compound & space group & system & method & remark & result \\
\hline
Ba$_{2}$AgAuAs$_{2}$ & No. 187 & - & OFR2 & - & density of states within about 0.2 eV of the Fermi level 0.026 states/eV per atom \\
InGa2NAs2 & Cm & - & HSE06 & - & density of states within about 0.2 eV of the Fermi level 0.020 states/eV per atom \\
SrNiCu2 & R-3m & - & optB86b-vdW & - & density of states within about 0.2 eV of the Fermi level 0.500 states/eV per atom; mean Fermi velocity 4.846 10⁵ m/s \\
TiHfWC$_{3}$ & No. 44 & - & PBEsol & - & density of states within about 0.2 eV of the Fermi level 0.299 states/eV per atom; shear modulus (Hill average) 217.7 GPa; Young's modulus (Hill average) 526.7 GPa; Drude plasma energy (mean over directions) 5.632 eV; resistivity times mean free path, ρλ (mean over directions) 10.65 10⁻¹⁶ Ω m²; Poisson's ratio (Hill average) 0.210 \\
BaNiSn3 & I4mm & +2% biaxial strain in the (001) plane & SG4 & - & density of states within about 0.2 eV of the Fermi level 0.400 states/eV per atom; energy relative to the unstrained cell 7.266 meV/atom; mean in-plane stress, positive in tension 2.186 GPa \\
InAlNSb & No. 156 & - & PBEsol & doubtful & density of states within about 0.2 eV of the Fermi level 0.196 states/eV per atom; mean Fermi velocity 5.131 10⁵ m/s \\
CoAl$_{7}$ & No. 225 & at the lattice parameters of CoPd$_{7}$ & PBEsol+SOC & - & density of states within about 0.2 eV of the Fermi level 0.514 states/eV per atom; largest spin moment on one atom 0.002 μB \\
Ba$_{4}$Pb$_{2}$BiAsSb$_{2}$ & No. 6 & at the lattice parameters of Ba$_{4}$Hg$_{2}$BiAsSb$_{2}$ & HSE06 & - & density of states within about 0.2 eV of the Fermi level 0.130 states/eV per atom \\
BaPtSnGe$_{2}$ & No. 107 & - & r2SCAN+SOC & - & density of states within about 0.2 eV of the Fermi level 0.352 states/eV per atom \\
RuCoAl & No. 63 & -1.6% (001) biaxial strain & PBEsol & - & density of states within about 0.2 eV of the Fermi level 0.950 states/eV per atom; spin polarisation near the Fermi level -10.73 %; largest spin moment on one atom 1.468 μB; energy relative to the unstrained cell 8.940 meV/atom; mean in-plane stress, positive in tension -7.156 GPa \\
ZrMoSe$_{2}$Te$_{2}$ & No. 156 & - & r2SCAN+rVV10 & - & density of states within about 0.2 eV of the Fermi level 0.326 states/eV per atom \\
Nb$_{2}$Si & No. 140 & - & r2SCAN-L & - & density of states within about 0.2 eV of the Fermi level 0.700 states/eV per atom \\
ScZr$_{2}$MgN & No. 123 & +1.6% (001) biaxial strain & PBEsol & - & density of states within about 0.2 eV of the Fermi level 0.492 states/eV per atom; energy relative to the unstrained cell 7.968 meV/atom; mean in-plane stress, positive in tension 4.287 GPa \\
BaIrGe$_{2}$ & No. 166 & - & HSE12s & - & density of states within about 0.2 eV of the Fermi level 0.554 states/eV per atom; mean Fermi velocity 4.822 10⁵ m/s \\
CaOs$_{2}$Al$_{3}$ & No. 123 & - & HISS & - & density of states within about 0.2 eV of the Fermi level 0.337 states/eV per atom; shear modulus (Hill average) 88.12 GPa; Young's modulus (Hill average) 213.3 GPa; elastic constant C11 287.3 GPa; elastic constant C12 79.62 GPa; elastic constant C13 74.65 GPa \\
V$_{4}$C$_{3}$O & No. 65 & - & PBEsol & - & density of states within about 0.2 eV of the Fermi level 0.487 states/eV per atom; shear modulus (Hill average) 187.2 GPa; Young's modulus (Hill average) 464.9 GPa; Poisson's ratio (Hill average) 0.242; longitudinal speed of sound in a polycrystal 9.564 km/s; transverse speed of sound in a polycrystal 5.583 km/s \\
ZnTl2 & I4/mcm & - & r2SCAN & doubtful: it relaxed to a cell whose proportions differ from the given one's by over 8% & density of states within about 0.2 eV of the Fermi level 0.371 states/eV per atom \\
Co$_{2}$PtNi & No. 139 & -3% (100) biaxial strain & r2SCAN & - & density of states within about 0.2 eV of the Fermi level 0.744 states/eV per atom; mean Fermi velocity 4.058 10⁵ m/s; spin polarisation near the Fermi level -64.62 %; largest spin moment on one atom 2.089 μB; energy relative to the unstrained cell 13.20 meV/atom; mean in-plane stress, positive in tension -6.356 GPa \\
V$_{2}$CO & No. 141 & at the lattice parameters of Ti$_{2}$CO & r2SCAN & - & density of states within about 0.2 eV of the Fermi level 0.956 states/eV per atom \\
Sc4SnB2Se & P-6m2 & - & r2SCAN & - & density of states within about 0.2 eV of the Fermi level 0.621 states/eV per atom \\
ordered Hf$_{0.5}$Ti$_{0.5}$Sn & No. 123 & - & r2SCAN & - & density of states within about 0.2 eV of the Fermi level 0.494 states/eV per atom; mean Fermi velocity 4.792 10⁵ m/s; Drude plasma energy (mean over directions) 4.707 eV; Drude plasma energy (in the basal plane) 4.961 eV; resistivity times mean free path, ρλ (mean over directions) 14.43 10⁻¹⁶ Ω m²; resistivity times mean free path, ρλ (in the basal plane) 13.69 10⁻¹⁶ Ω m² \\
BaAgBi & P-6m2 & on the lattice of BaAgSb & r2SCAN & - & density of states within about 0.2 eV of the Fermi level 0.156 states/eV per atom; mean Fermi velocity 2.281 10⁵ m/s \\
PtPdSi4 & P4/mmm & at 10 GPa & PBEsol & - & density of states within about 0.2 eV of the Fermi level 0.234 states/eV per atom \\
ordered WSi$_{0.5}$Ge$_{0.5}$ & No. 10 & at the lattice parameters of Ti$_{2}$SiGe & LDA (VWN) & doubtful: a control may not isolate what it is meant to, or may not be quite as described & density of states within about 0.2 eV of the Fermi level 0.855 states/eV per atom; mean Fermi velocity 4.314 10⁵ m/s \\
LaTiPt$_{2}$Ga & No. 119 & - & HISS & - & density of states within about 0.2 eV of the Fermi level 0.630 states/eV per atom \\
Mo5Ru & P4/mmm & on the lattice of Ta5Ru & HSE06 & - & density of states within about 0.2 eV of the Fermi level 0.749 states/eV per atom \\
Pt2Zn2Sn & P-3m1 & - & PBEsol & - & density of states within about 0.2 eV of the Fermi level 0.380 states/eV per atom; Drude plasma energy (mean over directions) 6.643 eV; Drude plasma energy (in the basal plane) 7.139 eV; Drude plasma energy (along c) 5.518 eV; resistivity times mean free path, ρλ (mean over directions) 10.20 10⁻¹⁶ Ω m²; resistivity times mean free path, ρλ (in the basal plane) 9.129 10⁻¹⁶ Ω m² \\
ZrTaSi & No. 129 & - & PBEsol & doubtful & density of states within about 0.2 eV of the Fermi level 0.398 states/eV per atom \\
1T-NbSe$_{2}$ & No. 164 & +3.6% shear deformation between [11$\bar{2}$0] and [0001] & vdW-DF-C09 & - & density of states within about 0.2 eV of the Fermi level 0.579 states/eV per atom; mean Fermi velocity 4.817 10⁵ m/s; energy relative to the unstrained cell 1.949 meV/atom; shear stress 0.856 GPa \\
V$_{2}$NbMo & No. 123 & - & PBEsol & - & density of states within about 0.2 eV of the Fermi level 1.276 states/eV per atom; mean Fermi velocity 4.121 10⁵ m/s \\
Pd$_{5}$Ge & No. 12 & - & r2SCAN & - & density of states within about 0.2 eV of the Fermi level 0.550 states/eV per atom \\
CaIrSn & No. 129 & at a pressure of 6 GPa & MS-B86bl & - & density of states within about 0.2 eV of the Fermi level 0.459 states/eV per atom \\